Calculated properties

Crystal	Space group	Case	Theory	Remark	Result
reaction SiCl2N(C(CH3)(NCH3))(CH3)* → Me-amd* + SiCl2* on Sc/Si-terminated ScSi(010) (axes c < a < b)	-	Me-amd: N,N'-dimethylacetamidinate	harmonic transition-state theory on RPBE//rev-vdW-DF2	the program warned about an electronic state; further bonds break past the saddle	base-10 logarithm of the forward reaction rate constant in s⁻¹ at 200 °C 10.9; base-10 logarithm of the forward reaction rate constant in s⁻¹ at 300 °C 11.2; base-10 logarithm of the forward reaction rate constant in s⁻¹ at 400 °C 11.5; log10 kb (s⁻¹ per site, unit coverages) at 300 °C 0.1
NH3(a) → NH2(a) + H(a) on TiN(100)-N/Ti	-	-	rev-vdW-DF2	not checked against measurements	ΔE_rxn (species adsorbed separately) 0.78 eV
h-BN (monolayer, free-standing), defect: CH3_N	-	-	DFT-HSE06	the carrier is lower when delocalised; the same atoms are lower as another defect; one charge is never the lowest in HSE06 (negative U); such values missed their lab check	transition level ε(+/0) measured from the VBM -0.84 eV; absolute (+1/0) transition level (vacuum level = 0) -7.40 eV; transition level ε(0/-) measured from the VBM 6.55 eV; absolute (0/-1) transition level (vacuum level = 0) -0.02 eV
non-crystalline Ga-Zn oxide of metal composition Ga:Zn = 1:1	-	Zn atom (bonded to 4 O; 3.64 Å from the defect) at an O vacancy holding two H (charge +2; as one H on metal and a hydroxyl; the missing O was bonded to 2 Ga and 1 Zn; nearest metals Ga at 1.7 Å, Ga at 2.1 Å, Zn at 2.2 Å, Zn at 3.3 Å and Zn at 3.5 Å)	DFT-r2SCAN	such values missed their lab check; a learned potential made the glass	zinc-67 quadrupolar coupling C_Q 22.4 MHz; quadrupolar asymmetry parameter ηQ 0.67
aqueous-phase reaction of OH⁻ with the hydrogen-terminated Si10 cage that cleaves the SiF-Si bond at a corner representing the (111) surface	-	plus 3 explicit H2O, etchant conc. 1 M, proceeding associatively	ωB97M-V/C-PCM//B3LYP-D4	this method missed its lab check	complexation free energy at 25 °C (reactant complex minus separated reactants) 41.1 kJ/mol; Gibbs free energy of the first transition state (Si-O bond formation) relative to the separated reactants at 25 °C 50.6 kJ/mol; ΔG for forming the first intermediate, an adduct, from the separate reactants at 25 °C -24.3 kJ/mol; free energy of intermediate 2, with the bond cleaved and a new group on the centre, relative to the isolated reactants at 25 °C -10.5 kJ/mol; ΔG(TS3, H transfer) vs. separated reactants at 25 °C 4.3 kJ/mol; relative free energy of the product complex (PC) at 25 °C, with the sum of the isolated reactants set to zero -91.9 kJ/mol
S at the asymmetric 60° grain boundary (-9 3 4)/(-5 -1 20) in C11b MoSi2	-	lowest arrangement found, 3.32 solute atoms per nm²	PBEsol + Landauer transport	the same calculation in r2SCAN missed its lab check on pure metals' clean boundaries; the solute changed the boundary's structure; a lower structure may exist; sensitive to the cell, as the crystal has few channels	excess specific resistance relative to the clean boundary 11.9 fΩ m²; RA 30.3 fΩ m²; average reflection probability R for electrons incident from the (-9 3 4) grain 79.3 %; average reflection probability R for electrons incident from the (-5 -1 20) grain 83.0 %; area-normalised Landauer conductance, G/A 0.02676 ×10¹⁵ S/m²
ZnO (wurtzite), Na content 4.17% and Al content 4.17% of cation sites	-	fully relaxed, single Zn44Na2Al2O48 SQS	DFT-PBEsol	not checked against measurements	electromechanical coupling coefficient k_t² 7.1 %
α-cristobalite SiO2(101) with 4.9 F per nm²	-	ligand transfer F* + Hhfac → hfac* + HF, which hands hfac to a top Si atom (originally bonded to 3 O and 1 F), 1.63 nm² cell	ωB97M-V//r²SCAN+rVV10	r2SCAN+rVV10 missed its lab check on barriers	energy barrier from the adsorbed state 1.30 eV; transition-state energy relative to the separated reactants 0.78 eV; backward barrier from the adsorbed product state 0.17 eV; overall barrier height with desorption, max(Ej − Ei) for state j after state i 1.30 eV
HF-assisted hydrolysis of the B–F bond of [B(OH)3-F]⁻ in aqueous solution	-	microsolvated by 3 additional H2O, c(etchant) = 1 mol/L, dissociative path	ωB97M-V/SMD//B3LYP-D4	this method missed its lab check	ΔEel(separated reactants → reactant complex) -60.1 kJ/mol; electronic energy of the first transition state relative to the separated reactants (B-F breaks and H transfer) -24.7 kJ/mol; electronic energy of the first intermediate relative to the separated reactants (with the bond broken and nothing in its place) -60.7 kJ/mol; electronic energy of the second transition state (2 hydrogen transfers) with respect to the isolated reactants -27.8 kJ/mol; electronic energy of the second intermediate relative to the separated reactants (with the bond broken and nothing in its place) -63.7 kJ/mol; electronic energy change from the separated reactants to the third transition state, in which a new B–O bond is formed -31.3 kJ/mol
diamond cubic Si	Fd-3m	substitutional zinc (Zn_Si), charge -1, spin 1/2, about Cs symmetry, nucleus: Si with 4 Si at 2.35 to 2.36 Å, 5.98 Å from the atom with the most spin	PBEsol on HSE06 geometries	-	N↑ − N↓ in the atom's Voronoi cell 0.021 electrons
a-In–Ga–Zn–O with cation ratio In:Ga:Zn = 3:2:1	-	In atom (neighbours O at 2.03, 2.05, 2.17, 2.21, 2.31 and 2.47 Å; nearest metal In at 3.07 Å; 4.82 Å from the defect) at an O vacancy (charge +1; the missing O was bonded to 2 In, 1 Ga and 1 Zn; nearest metals Ga at 2.0 Å, Zn at 2.5 Å, In at 2.7 Å, In at 3.1 Å and In at 3.6 Å)	DFT-r2SCAN	a learned potential made the glass; it may ionize in a larger cell; this form is never the stable one in HSE06	s-orbital spin population in the atom's PAW sphere 0.006 electrons; p-electron spin moment of the atom within its PAW sphere 0.002 electrons; d-orbital spin population in the atom's PAW sphere 0.000 electrons
amorphous Ta2O5 with 4.7 OH per nm², carrying the product of O-H* + Ru(dmbd)(CO)3 → O-Ru(CO)3(dmbd·H)*	-	reaction Ru(CO)3(dmbd·H)* + H2 → RuH(CO)3* + dmbd·H2, at a gas pressure of 10 Pa, in a 1.27 nm² simulation cell	transition-state theory on ωB97M-V//r²SCAN+rVV10	not checked against measurements; a higher saddle may lie on the way; one patch of a glass that a learned potential made; the precursor's own reaction is doubtful; the slab has a lower form	log10 of the net rate per site in s⁻¹ at 150 °C, ignoring competing reactions -5.0; log10 of the net rate per site in s⁻¹ at 250 °C, ignoring competing reactions -3.5; log10 of the net rate per site in s⁻¹ at 350 °C, ignoring competing reactions -2.4; log10 of the net rate per site in s⁻¹ at 450 °C, ignoring competing reactions -1.7
monoclinic HfO2	P21/c	hafnium-site copper (Cu_Hf), M_tot = 2 μ_B at q = -1, M_tot = 1 μ_B at q = -2, metastable state at q = -1	HISS + one-dimensional multiphonon theory with HSE06 coupling	the host also self-traps holes; from an extrapolated curve; near or past the s-wave limit, so it only shows fast capture; such values missed their lab check badly, and real capture can be far faster	hole capture cross section by direct multiphonon emission at 300 K for the defect in charge state -2 3.3e-14 cm²
non-crystalline In-Zn oxide of metal composition In:Zn = 1:1	-	O atom (bonded to 3 In and 1 Zn at 2.04 to 2.34 Å), defect-free, melt-quenched sample 1	HSE06 on r²SCAN geometries	such values missed their lab check; a learned potential made the glass	oxygen-17 quadrupolar coupling C_Q 4.18 MHz
the gas-phase dissociative electron attachment e⁻ + ZrMeCl → ZrMe + Cl⁻	-	-	B2GP-PLYP-D3(BJ)//ωB97X-D3(BJ)	not checked against measurements; a ground state's spin is unsure; spin-contaminated	thermochemical threshold at 0 K 1.75 eV
C2H6/Al3Ti(110) (Al-terminated)	-	-	detailed balance with unit sticking on optB88-vdW//rev-vdW-DF2	the same calculation in rev-vdW-DF2 missed its lab check on binding energies	log10 of the thermal desorption rate constant k_des in s⁻¹ at 200 °C 11.4; log10 of the thermal desorption rate constant k_des in s⁻¹ at 300 °C 11.7; log10 of the thermal desorption rate constant k_des in s⁻¹ at 400 °C 11.8
amorphous WO3 with 4.1 OH per nm² (a model of tungsten's native oxide)	-	MoCl5 adsorbed on a full inhibitor layer of butylphosphonic acid (bound by BuPO3H2 + OH* → PC4H10O3* + H2O; 1.4 per nm²), 1.46 nm² cell, gas at 10 Pa	transition-state theory on r²SCAN+rVV10	not checked against measurements; one patch of a glass that a learned potential made; with estimated vibrations	log₁₀ of the equilibrium fractional surface coverage of the undissociated molecule at 400 °C, reactions excluded -6.8
bare (0001) face of ruthenium	-	TaCl5 adsorbed, at a gas pressure of 10 Pa, in a 1.01 nm² simulation cell	transition-state theory on r²SCAN+rVV10	-	log₁₀ of the equilibrium fractional surface coverage of the undissociated molecule at 250 °C, reactions excluded 0.0
gaseous trimethoxo(pentamethylcyclopentadienyl)titanium (Ti(C5Me5)(OMe)3)	-	C atom (bonded to 3 H and C; one of 5 alike), gas phase, single molecule	PBEsol ΔSCF on r²SCAN+rVV10 geometries	-	EB(C 1s) (E_vac = 0, calibrated to one experimental line) 290.35 eV; C 1s binding energy shift relative to C bonded to 4 H in gas-phase CH4 -0.49 eV
F⁻-mediated splitting of GeH(GeH3)2-SiH3 (SiGe model cluster) at its Ge–Si bond under aqueous conditions	-	3 additional explicit water molecules, 1 M etchant, direct pathway without adduct formation	ωB97M-V/SMD//B3LYP-D4	this method missed its lab check; no saddle was found, so a constrained structure stands in for it	electronic energy of the first transition state relative to the separated reactants (Ge-F forms and Ge-Si breaks) 115.7 kJ/mol; electronic energy at the second saddle point (forming Ge···O bond) with the separated reactants taken as zero 113.7 kJ/mol
reaction Rh(cod)(Cp)* + O* → Rh(cyclo[CCHCHCHCH])(cod)* + OH* on Rh(111) precovered with 7.6 O per nm²	-	1.57 nm² cell, cod: 1,5-cyclooctadiene	RPBE//rev-vdW-DF2	the layer rearranges into a higher form than its reference, and a lower one may exist; the search may have missed a lower arrangement of the layer	energy barrier measured from the isolated adsorbed reactants 0.82 eV
gas-phase dissociative ionization e⁻ + GaMeCl2 → GaCl2 + CH3⁺ + 2 e⁻	-	-	ωB97M-V//ωB97X-D3(BJ)	not checked against measurements	thermochemical threshold at 0 K 12.95 eV
diamond(111), with one H on each top C atom	-	-	r²SCAN+rVV10	a thin slab's edges, which may be those of its other face	valence band maximum relative to the vacuum level -3.81 eV; conduction band minimum relative to the vacuum level -0.71 eV
gaseous FeF3	-	name: iron trifluoride	ωB97M-V//ωB97X-D3(BJ)	-	positive-ion energy change on relaxing from the neutral's geometry -0.73 eV; E(anion//anion) − E(anion//neutral) -0.31 eV